First-principles data

At the r²SCAN+rVV10//rev-vdW-DF2 level, the step Al(acac)_ad → Al_ad + acac_ad on the Cu(111) slab (acac: acetylacetonate) (remark: this method puts whole depositions too far uphill) shows a reaction energy for separately adsorbed reactants and products of 2.19 eV.

According to optB88-vdW//rev-vdW-DF2, the surface reaction CCHCH(O)CHCHC* + O* ⟶ CCHCHC(O)CHC* + OH* on the Ru(10-15) slab (remark: not checked against measurements) has a reaction energy for separately adsorbed reactants and products of -0.31 eV.

According to optB88-vdW//rev-vdW-DF2, Cl atom transfer from adsorbed AlH2Cl to the Al-terminated Al3Ta(110) surface, leaving AlH2* (remark: this method puts whole depositions too far uphill) has a reaction energy for separately adsorbed reactants and products of 0.55 eV.

At the rev-vdW-DF2//r²SCAN+rVV10 level, the reaction OH* + aniline → NHPh* + H2O on hydroxylated m-ZrO2(-111) surface (4.5 bridging OH/nm²) (slab cell with a surface area of 1.33 nm²) (remark: not checked against measurements) shows a ΔE_rxn (separated reactants → adsorbed products) of -0.99 eV, a reaction energy including product desorption, relative to the separated reactants of 0.13 eV and an energy of desorption of the volatile product of 1.11 eV.

At the rev-vdW-DF2 level, breakdown of C2H5 already adsorbed on molybdenum (111) into CH3* and CH2* (remark: not checked against measurements) shows a reaction energy for separately adsorbed reactants and products of -0.10 eV.

According to rev-vdW-DF2, the reaction cyclo[CH(SiH2)CHCHCHCH]* → (Cp)* + SiH2* on Co/Si-terminated CoSi(100) (remark: not checked against measurements) has a reaction energy for separately adsorbed reactants and products of 0.46 eV.

According to HSE06-D3(BJ)//r²SCAN+rVV10, the reaction HfCl4 → HfCl3* + Cl* (dissociative adsorption) on bare α-quartz SiO2(0001), closed by siloxane bridges (lateral cell area of 1.44 nm²) (remark: not checked against measurements; may be largely strain) has an overall reaction energy, from the separated reactants to the product of 2.89 eV.

According to rev-vdW-DF2//r²SCAN+rVV10, the etch step *NiF + *F → NiF2(g) (the Ni is an adatom, and takes F from the terrace) on NiAl(110), terrace coverage 4.3 F/nm² (A = 0.92 nm² per surface cell) (remark: not checked against measurements; the open-shell product is less sure) has an energy of reaction with the products at infinite separation of 3.59 eV, an E_des(product) of 3.49 eV and an E_des of the product from its lowest-energy adsorbed state found of 3.49 eV.

At the ωB97M-V//r²SCAN+rVV10 level, the etch step ClF3(g) → ClF (near the surface, with no covalent bond to it) + F (on 1 Hf) + F (on 1 O) (ClF3 breaking its Cl-F bond) on bare amorphous HfO2 (1.19 nm² cell) (remark: not checked against measurements; one patch of a glass that a learned potential made) shows a reaction energy ΔE_r from the isolated reactants to the product of -2.70 eV.

At the ωB97M-V//r²SCAN+rVV10 level, the reaction C(CH3)3* → H* + CH2C(CH3)2(g) (β-hydride elimination; the group's β H atom goes to the Si atom that bore the alkyl) at the two atoms of one dimer (Si-C(CH3)3 and Si-H) on otherwise H-covered Si(001)-2×1 (2.36 nm² cell) (remark: not checked against measurements) shows an E_rxn to fully separated products of 1.44 eV.

According to optB88-vdW//rev-vdW-DF2, Mo(HCl)NCl3* → MoNCl3* + HCl* on the Mo/N-terminated β-Mo2N(001) surface (remark: this method puts whole depositions too far uphill) has a reaction energy for separately adsorbed reactants and products of -0.39 eV.

At the optB88-vdW//r²SCAN+rVV10 level, the reaction [C5H14NSi]* + MoO2Cl2 → Cl* + [C5H14NSi]MoO2Cl* at a full inhibitor layer of (dimethylamino)trimethylsilane (bound by SiMe3(NMe2) → SiC5H14N* + ½ H2; 2.0 per nm²), less one molecule per cell, on bare Co(0001) surface (slab cell with a surface area of 1.47 nm²) (remark: not checked against measurements; other bonds change too) shows a ΔE_rxn (separated reactants → adsorbed products) of -2.57 eV.

At the optB88-vdW//rev-vdW-DF2 level, the reaction cyclo[CH(SiI)CHCHCHCH]* → (Cp)* + SiI* on Si-terminated Mo3Si(110) (remark: not checked against measurements) shows a reaction energy for separately adsorbed reactants and products of 0.02 eV.

At the optB88-vdW//rev-vdW-DF2 level, the decomposition of adsorbed SiCl3N(C(CH3)(NCH3))(CH3) to adsorbed Me-amd and SiCl3 on Si-terminated IrSi(011) (lattice parameters b < a < c) (Me-amd: N,N'-dimethylacetamidinate) (remark: not checked against measurements; a lower, chelated state may have been missed) shows a reaction energy for separately adsorbed reactants and products of -1.44 eV.

At the rev-vdW-DF2 level, the loss of one H atom from adsorbed H2O to the Rh(111) surface, leaving OH* and H* (remark: not checked against measurements) shows a reaction energy for separately adsorbed reactants and products of -0.03 eV.

At the optB88-vdW//rev-vdW-DF2 level, H atom transfer from adsorbed SiHCl2 to the Si-terminated TaSi2(10-12) surface, leaving SiCl2* (remark: not checked against measurements) shows a reaction energy for separately adsorbed reactants and products of -0.08 eV.

At the RPBE//rev-vdW-DF2 level, splitting of chemisorbed SiFN(CH3)2 into adsorbed SiN(CH3)2 and a fluorine adatom on Si-terminated MoSi2(112) with the tetragonal structure (remark: not checked against measurements; the surface itself rearranges) shows a reaction energy for separately adsorbed reactants and products of -0.14 eV.

According to r²SCAN+rVV10//rev-vdW-DF2, the reaction Al(N(CH3)2)3Cl* → Al(N(CH3)2)3* + Cl* on Al-terminated RuAl(100) (remark: this method puts whole depositions too far uphill) has a reaction energy for separately adsorbed reactants and products of 0.23 eV.

According to r²SCAN+rVV10, the reaction SiHCl* → SiCl* + H* (decomposition of an adsorbed fragment; the group's H moves to a surface Ge atom that is bonded to its site) bridging neighbouring atoms of two dimers in one row (Ge and Ge) on otherwise clean Si(001)-(2×1) with a Ge top layer (lateral cell area of 2.36 nm²) (remark: not checked against measurements; a state with two lone dangling bonds may have a lower, spin-polarized form; the initial surface has a lower form) has a reaction energy of 0.06 eV.

At the optB88-vdW//rev-vdW-DF2 level, dissociation of adsorbed CHOH into adsorbed HCO and an adsorbed H atom on Al-terminated γ-TiAl(110) (remark: not checked against measurements) shows a reaction energy for separately adsorbed reactants and products of -1.44 eV.

At the PBE0-D3(BJ) on r²SCAN+rVV10 geometries level, the reaction Si-CH3 + H2 → Si-H + CH4 of one molecule with one Si-CH3 bond in porous organosilicate glass (SiCOH) with a CH3:Si ratio of 2:3 (Si27C18O45H54 model) (attack at the Si of one SiO3C1 unit, 1.83 Å bond taken as typical, leaving C attached to 3 H and 1 Si at 110°, 110° and 112° to this bond) (remark: the same calculation in r2SCAN+rVV10 missed its lab check on reaction energies; the glass is a bond-switching model) shows a reaction energy E_rxn (w.r.t. the isolated molecule and bare glass, by-product outgassed, negative if downhill) of -0.07 eV.

According to r²SCAN+rVV10//rev-vdW-DF2, the reaction cyclo[CH2CH2CH2CH2CH2CH]* → cyclo[CH2CH2CH2CH2CHCH]* + H* on Si-terminated C49-TiSi2(021) (axes a < c < b) (remark: not checked against measurements) has a reaction energy for separately adsorbed reactants and products of 0.16 eV.

According to RPBE//r²SCAN+rVV10, the reaction H* + H* → H2(g) (recombinative desorption) at the two atoms of one dimer (Ge-H and Ge-H) on Ge0.875Sn0.125(001)-(2×1) at the Ge in-plane lattice parameter (ε = −1.9%), otherwise clean (lateral cell area of 2.56 nm²) (remark: not checked against measurements; one random arrangement of the alloy; other bonds change too; the surface rearranged as it relaxed) has an E_rxn to fully separated products of 0.64 eV, a reaction energy to the adsorbed products, before desorption of 0.67 eV and an energy required to desorb the gaseous product of -0.03 eV.

At the RPBE//rev-vdW-DF2 level, the reaction Ir(MeCp)* → Ir(cyclo[C(CH2)CHCHCHCH])* + H* on Ir(111) (remark: this method puts whole depositions too far uphill) shows a reaction energy for separately adsorbed reactants and products of 0.49 eV.

At the RPBE//rev-vdW-DF2 level, the reaction CF3CCHC(CF3)O* → CF3CCHC(CF2)O* + F* on Al-terminated θ-CuAl2(001) (remark: not checked against measurements; the surface itself rearranges) shows a reaction energy for separately adsorbed reactants and products of -1.84 eV.

At the r²SCAN+rVV10//rev-vdW-DF2 level, the reaction Sc(Cp)* + H* → Sc* + CpH* on Al/Sc-terminated Al3Sc(111) (remark: this method puts whole depositions too far uphill) shows a reaction energy for separately adsorbed reactants and products of 2.29 eV.

According to HSE06-D3(BJ)//r²SCAN+rVV10, the reaction O-H* + Ru(EtCp)(NC4H4) → O-Ru(EtCp)* + pyrrole (Ru(EtCp)(NC4H4) = (ethylcyclopentadienyl)(pyrrolyl)ruthenium) on amorphous WO3 slab with a surface OH density of 4.1 per nm², modeling the native oxide on tungsten (slab cell with a surface area of 1.46 nm²) (remark: not checked against measurements; one patch of a glass that a learned potential made) has a ΔE_rxn (separated reactants → adsorbed products) of -1.18 eV, a reaction energy including product desorption, relative to the separated reactants of -0.34 eV and an energy of desorption of the volatile product of 0.84 eV.

According to rev-vdW-DF2, the reaction Ta(N(CH3)2)2(NH)* + H* → Ta(N(CH3)2)(NH)* + HN(CH3)2* on N-terminated ε-TaN(10-11) (remark: this method puts whole depositions too far uphill) has a reaction energy for separately adsorbed reactants and products of 1.22 eV.

According to rev-vdW-DF2//r²SCAN+rVV10, the reaction SnCl4 → SnCl3* + Cl* on a-Al2O3 with an OH site density of 7.2 sites/nm² (slab cell with a surface area of 1.11 nm²) (remark: not checked against measurements; one patch of a glass that a learned potential made; other bonds change too; the slab has a lower form) has a ΔE_rxn (separated reactants → adsorbed products) of -0.87 eV.

At the HSE06-D3(BJ)//r²SCAN+rVV10 level, the ligand transfer F* + Si(CH3)4 → CH3* + SiF(CH3)3, which hands CH3 to a top Al atom (originally bonded to 6 F) on 6-coordinate surface site on α-AlF3(01-12) (A = 1.92 nm² per surface cell) (remark: not checked against measurements; the product has a lower form) shows a reaction energy at infinite separation of both reactants and products of 1.79 eV and an E_des(product) of 1.47 eV.

At the rev-vdW-DF2 level, Al(C2H5)Cl(ads) → Al(C2H5)(ads) + Cl(ads) on RhAl(110) with mixed Al/Rh termination (remark: this method puts whole depositions too far uphill) shows a reaction energy for separately adsorbed reactants and products of -0.02 eV.

According to rev-vdW-DF2 on r²SCAN+rVV10 geometries, the reaction B-O + H2O → B-OH + H-O of one molecule with one B-O bond in amorphous Si30B8O72 (borosilicate glass, 4 B : 15 Si) (lowest located in a site search for this bond type) (remark: the same calculation in r2SCAN+rVV10 missed its lab check on reaction energies; the glass is a bond-switching model) has an overall reaction energy from the free gas molecule and guest-free glass to the product (negative if downhill) of -0.82 eV.